First-principles data

At the PBEsol ΔSCF on r2SCAN+rVV10 geometries level, a C atom (bonded to H, 2 C and Ru; one of 4 alike) of intact adsorbed (benzene)(1,3-cyclohexadiene)ruthenium on bare Mo(110) (coverage 0.89 per nm²) (remark: its lab check passed, but had no case like this; partly dissociated, with a bond stretched by over 18%) shows a core-level C 1s binding energy (from the Fermi level, calibrated to one measured line) of 284.61 eV.

At the PBEsol ΔSCF on r2SCAN+rVV10 geometries level, a C atom (in CH3Cl3Mo; bonded to 3 H and Mo) of the adsorbed product of the step O-MoCl4* + AlMe3 → O-MoMeCl3* + AlMe2Cl (earlier: MoCl5 binds at O-H and loses Cl as HCl) on α-cristobalite SiO2(101) surface with 4.9 single silanol groups per nm² (coverage 0.61 per nm²) (remark: its lab check passed, but had no case like this; the product may have lower forms) shows a core-level C 1s binding energy (from the vacuum level of the adsorbate-free surface, calibrated to one measured line) of 290.03 eV.

According to HSE06 ΔSCF on r2SCAN+rVV10 geometries, a C atom (in C3H9Si; bonded to 3 H and Si; one of 3 alike) of reacted SiMe3Cl (split into C3H9Si (on O) and Cl (on Hf)) on hydroxylated monoclinic HfO2(-111) surface (2.3 terminal OH/nm², 2.3 bridging OH/nm²) (coverage 0.76 per nm²) (remark: its lab check passed, but had no case like this; other products may be lower) has a core-level C 1s binding energy (from the vacuum level of the adsorbate-free surface, calibrated to one measured line) of 289.32 eV.

At the HSE06 ΔSCF on r2SCAN+rVV10 geometries level, a C atom (bonded to 3 H and N; C-N 1.48 Å; one of 5 alike) of intact adsorbed HfCp(NMe2)3 on clean (100) surface of silicon with p(2×2) ordering of buckled dimers (coverage 0.85 per nm²) (remark: its lab check passed, but had no case like this; partly dissociated, with a bond stretched by over 18%) shows a core-level C 1s binding energy (from the vacuum level of the adsorbate-free surface, calibrated to one measured line) of 291.16 eV.

At the PBEsol ΔSCF on r2SCAN+rVV10 geometries level, a C atom (in CO; bonded to O, and to Ru of the surface) of reacted Cr(CO)6 (split into C5CrO5 (on Ru) and CO (on Ru)) on O(2×2)/Ru(0001) surface with hcp-site O at 1/4 ML coverage (coverage 0.99 per nm²) (remark: its lab check passed, but had no case like this; other products may be lower) shows a core-level C 1s binding energy (from the Fermi level, calibrated to one measured line) of 285.68 eV.

According to PBEsol ΔSCF on r2SCAN+rVV10 geometries, a C atom (in C9H24HfN3; bonded to 3 H and N; one of 3 alike) of the adsorbed product of the step Hf(NEtMe)4 → Hf(NEtMe)3* + NEtMe* on bare (0001) surface of α-Al2O3 (coverage 0.73 per nm²) (remark: its lab check passed, but had no case like this; the product may have lower forms) has a core-level C 1s binding energy (from the vacuum level of the adsorbate-free surface, calibrated to one measured line) of 290.38 eV.

According to RPBE ΔSCF on r2SCAN+rVV10 geometries, a C atom (in C6H18N3Si; bonded to 3 H and N; one of 6 alike) of reacted SiH(NMe2)3 (split into C6H18N3Si (on Si) and H (on Ni)) on clean NiSi(010) (Pnma setting, b the shortest axis) (coverage 0.89 per nm²) (remark: its lab check passed, but had no case like this; the thin slab distorts; the surface is metastable, as it has a lower form; other products may be lower; the hole is probably overscreened in this small cell) has a core-level C 1s binding energy (from the Fermi level, calibrated to one measured line) of 285.97 eV.

According to PBEsol ΔSCF on r2SCAN+rVV10 geometries, a C atom (bonded to H, N and C; one of 2 alike) of intact adsorbed pyridine on bare GaAs(110) surface (coverage 0.74 per nm²) (remark: its lab check passed, but had no case like this; less sure, as electrons probably drifted into a level that the hole pulls down) has a core-level C 1s binding energy (from the vacuum level of the adsorbate-free surface, calibrated to one measured line) of 290.93 eV.